Simulation summary

According to rSCAN, Ba2HfZrS6 (P21/c) (remark: doubtful: it includes the strain energy of another functional's geometry) has an energy of mixing from BaZrS3 and BaHfS3 in the Pnma structure of -0.233 meV/atom.